Task: estimate the HSE06 hybrid DFT result for Mg on Hf's site next to Nb on Hf's site in monoclinic HfO2 [P21/c] (remark: shallow levels aren't counted).
Answer: lowest stable charge state -3 e